Simulation summary

Compound, Symmetry, Functional, Result
Ti4SiCN, Cmc21, r²SCAN, mean distance from C to its 6 nearest neighbours 2.134 Å
Ti10B5CSi4, Pm, r²SCAN, mean distance from C to its 6 nearest neighbours 2.163 Å; mean distance from B to its 6 nearest neighbours 2.210 Å
Ca3La6BC2Sn3, C2/m, r²SCAN, mean distance from C to its 6 nearest neighbours 2.570 Å; mean distance from B to its 6 nearest neighbours 2.641 Å
Ti8Al2C3NO2, Cm, r²SCAN, mean distance from C to its 6 nearest neighbours 2.088 Å; mean distance from N to its 6 nearest neighbours 2.081 Å